Simulation summary

Calculations on PtCl2(CO) + HI → PtHCl2I(CO) (gas phase, oxidative addition) with ωB97X-D3(BJ) (remark: a species has a lower, rearranged form) yield an internuclear distance R(I-H) of the ruptured bond in the reaction product of 2.79 Å, an I–H Mayer bond order in the product (broken bond) of 0.12, a r(Pt–I) for the bond formed in the product of 2.53 Å, a Mayer bond order (MBO) of the newly formed Pt–I bond in the product of 0.88, a r(Pt–H) for the bond formed in the product of 1.51 Å and a Mayer bond order (MBO) of the newly formed Pt–H bond in the product of 0.88.

With PBEsol, we obtain for P in place of an interfacial Al atom in the Al$_{3}$Sc(111)/Ti(0001) coincidence cell (one impurity atom per 0.87 nm², near-coincidence match of 1:4 surface cells, in-plane rotation 0°, misfit accommodated by straining the titanium -1.6% and -1.6%) (remark: the same calculation in r2SCAN missed its lab check; an idealized interface, with no sites tried inside the Ti; a lower structure may exist; a lower, rearranged form isn't counted; the conductor would break within itself first) a ΔW$_{sep}$ per solute atom (Rice-Wang), solute on the Ti fracture surface, negative for embrittlement of -0.22 eV.